Computed values

LDA run on monoclinic Ta2MoS5Se in Cm, two-dimensional (2D) nanosheet, N = 2 layers (remark: doubtful) finished: work function Φ = 6.09 eV
PBEsol run on orthorhombic Sc3PdO in Cmcm, (110)-oriented surface, slab thickness = 9.5 Å finished: E_surf = 1.48 J m-2
PBE0 run on tetragonal tribarium silicate in I4/mcm, substitutional Co impurity at the Si site (CoSi), 1 out of 4 (remark: doubtful) finished: theoretical largest gap near EF = 2.992 eV
PBEsol run on hexagonal Os2B3 in P63/mmc, substitutional Ag impurity at the Os site (AgOs), 1 out of 16 (remark: doubtful) finished: energy of substitution = 3.79 eV
PBEsol run on tetragonal Ti4CuSe8 in I-4m2, neutral interstitial N (N_{i}), supercell size: 26 atoms finished: density of states within about 0.4 eV of the Fermi energy = 0.458 states/eV per atom
r2SCAN run on monoclinic ordered Zr0.5Ti0.5O2 in P21, (001)-oriented surface, slab thickness = 15.3 Å finished: E_surf = 2.65 J m-2
r²SCAN+SOC run on hexagonal Ta2W3C5 in P-6m2 finished: density of states within about 0.4 eV of the Fermi energy = 0.395 states/eV per atom
PBEsol run on hexagonal Mg3La3PdIn2 in P-62m (remark: without LO-TO splitting) finished: ω_max(Γ) = 255 cm-1
HISS run on YSc3In2N6 in C2 finished: theoretical largest gap near EF = 3.190 eV, theoretical HOMO-LUMO gap = 3.190 eV
r2SCAN run on monoclinic cadmium orthostannate in C2/m, neutral antisite Cd on the Sn sublattice (CdSn), supercell size: 28 atoms finished: total spin magnetic moment of the cell = 2 μB, highest spin magnetic moment among all atomic sites = 0.248 μB
rev-vdW-DF2 run on purple plague (AuAl2) in Fm-3m, Ge substituting for Au, 1 in 8 (remark: doubtful: it includes the strain energy of another functional's geometry) finished: energy of substitution = 1.47 eV
HSE06 run on tetragonal CoPt3 in I4/mmm, (100)-oriented surface, slab thickness = 7.6 Å (remark: doubtful: it includes the strain energy of another functional's geometry) finished: E_surf = 1.84 J m-2
OFR2 run on Rh5Pt7 in C2/m finished: density of states within about 0.4 eV of the Fermi energy = 1.593 states/eV per atom
HSE06 run on CaB4O7 in Pmn21, Ga substituting for B (site 2 of 2), 1 in 16 finished: a-axis lattice constant = 10.78 Å, unit-cell parameter b = 4.403 Å, cell length c = 4.239 Å, average bond length at the dopant site (4 nearest neighbors) = 1.791 Å, relative change in volume per atom = 3.751 %
OFR2 run on GaAl2Sb3 in Cc finished: theoretical largest gap near EF = 1.064 eV, theoretical HOMO-LUMO gap = 1.064 eV
MACE-MPA-0 (machine-learned potential) run on rhombohedral Ge4Si7C in R3, neutral vacant Si site (VSi) (site 5 of 5), pure-element reservoirs, 24-atom supercell finished: defect formation energy = 1.42 eV
optB88-vdW run on B2 RuAl in Pm-3m, Au substituting for Al, 1 in 16 finished: density of states within about 0.4 eV of the Fermi energy = 0.822 states/eV per atom
mBEEF run on monoclinic TaMo3Ge7Si in Pm finished: density of states within about 0.4 eV of the Fermi energy = 0.237 states/eV per atom
r²SCAN+rVV10 run on monoclinic zirconium orthogermanate in P21/c, (010)-oriented surface, slab thickness = 7.0 Å (remark: doubtful: it includes the strain energy of another functional's geometry) finished: E_surf = 1.49 J m-2
HSE06 run on orthorhombic Ag5Au3Sn in Imm2 finished: atomic volume = 18.2 Å3/atom
HSEsol run on orthorhombic Rb2PdP2 in Cmcm, (100)-oriented surface, slab thickness = 13.0 Å finished: theoretical minimum vertical band gap = 1.111 eV
r2SCAN run on monoclinic Cu5Si2S7 in C2 finished: density of states within about 0.4 eV of the Fermi energy = 0.432 states/eV per atom
r²SCAN+SOC run on La3Pt2Si4 in C2/m, (001) surface, 8.3 Å film finished: work function Φ = 3.57 eV
r2SCAN run on ZnIr2Te4 in I41/amd, In substituting for Zn, 1 in 4 finished: a-axis lattice constant = 8.022 Å, cell length c = 11.36 Å, average bond length at the dopant site (4 nearest neighbors) = 2.856 Å, relative change in volume per atom = 2.692 %